DFT results

r2SCAN gives a (116)-oriented Rh2TbSi2 surface (I4/mmm) a surface energy of 1.81 J/m2.
r2SCAN predicts that a (001)-oriented Os2BaP2 surface (I4/mmm) has a surface energy of 0.74 J/m2.
r²SCAN+rVV10 gives a (10-11)-oriented ScBa3Po2Se3 surface (P6_3/mcm) a surface energy of 0.63 J/m2.
r²SCAN+rVV10 gives the (103) surface of CaRh2Si2 (I4/mmm) a surface energy of 1.67 J/m2.
r²SCAN+rVV10 gives the (001) surface of ZrAsTe (Immm) a surface energy of 0.72 J/m2.
PBE predicts that a (001)-oriented Pb2Y3Ba surface (P4/nmm) has a surface energy of 0.22 J/m2.
r2SCAN gives a (010)-oriented CoFePr2Si6 surface (Amm2) (no spin) a surface energy of 1.34 J/m2.
r²SCAN+rVV10 gives the (0001) surface of Cs2Pd3P2 (P-3m1) a surface energy of 0.12 J/m2.
r²SCAN+rVV10 gives a (001)-oriented ThAsSe surface (P4/nmm) a surface energy of 0.60 J/m2.
r2SCAN predicts that a (105)-oriented PdAcP surface (I4_1md) has a surface energy of 1.10 J/m2.
r2SCAN gives the (0001) surface of BaSc2Cu7 (R-3m) (another cut) a surface energy of 0.72 J/m2.
r2SCAN predicts that a (11-20)-oriented InNiDy surface (P-62m) (no spin) has a surface energy of 1.37 J/m2.
r2SCAN gives a (10-10)-oriented Ru3LaSi2 surface (P6/mmm) a surface energy of 2.20 J/m2.
r2SCAN gives a (11-22)-oriented Pt2Ra2H surface (P-6m2) a surface energy of 0.66 J/m2.
r2SCAN predicts that a (103)-oriented Pd2RbS2 surface (I4/mmm) has a surface energy of 0.09 J/m2.
r2SCAN gives a (112)-oriented TaAs surface (I4_1md) a surface energy of 2.01 J/m2.